[LDA] trigonal SrCd2As2 in P-3m1, #164, +1.6% uniaxial strain along [0001] (remark: without LO-TO splitting): top zone-centre optical mode = 182 cm⁻¹